Simulation summary

## W(110) surface covered by half a monolayer of oxygen on triply coordinated sites in a (2×1) pattern, reaction Ru(tmm)(CO)3 → Ru(tmm)(CO)2* + CO* (Ru(tmm)(CO)3 = tricarbonyl(trimethylenemethane)ruthenium), supercell area of 1.13 nm²
r2SCAN+rVV10 results
remark: the saddle may be that of another motion
Bader charge on the reacting Ru atom in the transition state: 0.74 e
Bader charge on the reacting C atom in the transition state: 0.92 e

## amorphous Si3N4 with 4.3×10¹⁴ cm⁻² NH2 and 4.3×10¹⁴ cm⁻² NH, bis(ethylcyclopentadienyl)ruthenium adsorbed on a full inhibitor layer of phenol (bound by phenol → C6H5O* + H*; 1.7 per nm²), less one molecule per cell,, 1.16 nm² surface unit cell, gas-phase pressure of 10 Pa
transition-state theory on rev-vdW-DF2//r2SCAN+rVV10 results
remark: not checked against measurements; one patch of a glass that a learned potential made; the slab has a lower form; with estimated vibrations
lg θ_eq for molecular adsorption at 250 °C, with no reactions considered: -4.5